Simulation summary

## O vacancy plus 2 F close to the interface between Al₂O₃ and 4H-polytype SiC(0001), in a-Al₂O₃ 0.8 Å from interface 1, the Si-face 4H-SiC(0001)/a-Al₂O₃ interface
HISS results
remark: one site in one model; a lower structure may be missing; includes a wider rearrangement of the stack; not checked against measurements
binding energy (positive if bound) relative to 2 free F atoms (Fermi level at the VBM of 4H-SiC): 8.25 eV

## oxygen vacancy with 2 incorporated fluorine atoms near the interface of monoclinic HfO₂(001) on amorphous SiO₂, d = 5.9 Å from interface 1 into m-HfO₂
HISS results
remark: one site in one model; its depth differs with its charge; not checked against measurements
binding energy (positive if bound) relative to 2 free F atoms (Fermi level at mid-gap of monoclinic HfO2): 9.42 eV
binding energy (positive if bound) relative to 2 free F atoms (Fermi level at the CBM of monoclinic HfO2): 11.47 eV

## V_O–2F complex near the Al₂O₃/Al₀.₂₅Ga₀.₇₅N(0001) interface, a-Al₂O₃/Al₀.₂₅Ga₀.₇₅N(0001) Ga-face, interface 1, 0.8 Å into the a-Al₂O₃
r²SCAN results
remark: one site in one model; a nearby site is lower; a lower state of another sort isn't counted; a lower structure may be missing; not checked against measurements
binding energy relative to 2 free F atoms (positive if bound), Fermi level at the VBM of Al₀.₂₅Ga₀.₇₅N: 7.06 eV
E_b(2 F), free-atom reference, positive if bound, E_F = E_VBM + E_g/2 of Al₀.₂₅Ga₀.₇₅N: 9.95 eV